DFT results

W2MoSe2S2Te2 (Cm) by r²SCAN+D3(BJ) → hole effective mass (harmonic mean over directions) 0.873 m0, ΔH_mix relative to W2MoS4Te2 (Cm) and W2MoSe4Te2 (Cm) 9.251 meV atom⁻¹
ordered Mg0.25Zn0.75Se0.125S0.375Te0.5 (Fmm2) by r²SCAN (remark: doubtful) → hole effective mass (harmonic mean over directions) 0.384 m0